Simulation summary

rhombohedral BaO3Ti (#160), free carriers (electrons); PBEsol on HSE06 bands + SOC; transport effective mass along the a axis at room temperature: 1.9 m_e; c-axis conductivity mass at room temperature: 1.3 m_e
S2Se2SiSr2 (#11), holes in the valence band; HSE06 + SOC; Seebeck coefficient at 900 K and a carrier concentration of 1e+18 cm⁻³: 635 uV/K; Seebeck coefficient at 900 K and a carrier concentration of 1e+19 cm⁻³: 438 uV/K; Seebeck coefficient at 900 K and a carrier concentration of 1e+20 cm⁻³: 246 uV/K; Seebeck coefficient at 900 K and a carrier concentration of 1e+21 cm⁻³: 82 uV/K